Formula & Symmetry & System & Method & Remark & Result \\
\hline
the reaction SiH3Cl* → SiH2Cl* + H* on Si-terminated NbSi2(10-12) precovered with 5.2 I per nm² & - & 1.53 nm² cell & r2SCAN+rVV10//rev-vdW-DF2 & the same calculation in rev-vdW-DF2 missed its lab check on clean surfaces' barriers; the saddle has no imaginary mode on a rigid slab; the layer rearranges into a higher form than its reference, and a lower one may exist; getting through the layer probably has a higher barrier & forward activation barrier from the adsorbed reactant 0.16 eV; reverse E_a relative to isolated adsorbed products 0.63 eV; apparent activation energy relative to the gas-phase reactant -0.31 eV \\
ZnO & - & Cu–Sn complex (Cu_Zn–Sn_Zn), ground-state configuration in each charge state & HSE06 hybrid DFT & not checked against measurements & minimum principal component of the elastic dipole tensor, charge state +1, Fermi level at the valence band maximum (positive for expansion) 6.5 eV; second-largest principal value of the elastic dipole tensor P_ij at q = +1 with the Fermi level at the valence band edge (positive sign for expansion) 13.0 eV; highest principal component of the elastic dipole tensor, P_max (charge state +1, Fermi level at the valence band maximum, positive for expansion of the host) 14.8 eV \\
bare monoclinic HfO2(001) & - & C atom (bonded to 2 H, O and C; one of 4 alike) of intact adsorbed Si(OEt)4, coverage 0.95 per nm² & r2SCAN ΔSCF on r2SCAN+rVV10 geometries & not checked against measurements; the surface is metastable, as it has a lower form; partly dissociated, with a bond stretched by over 18%; at best metastable, as a reacted form is lower & C 1s BE shift vs. the C bonded to C, O and 2 H in tetraethoxysilane vapour -0.03 eV; initial-state part of the C 1s shift (relative to C bonded to 2 H, O and C in gaseous Si(OEt)4) 1.08 eV; final-state (screening) part of the C 1s shift (relative to C bonded to 2 H, O and C in gaseous Si(OEt)4) -1.11 eV \\
Ga3AlP4 & P-43m & interstitial Pt, an ordered alloy & DD-RSH-CAM & a lower state may be missing; spin-orbit coupling matters here, and is left out; less sure for a partly filled d or f shell; a charge may not be stable; this method missed its lab check & (+/2+) level relative to the valence band maximum 0.02 eV; (+/2+) level's depth below the conduction band minimum 2.36 eV \\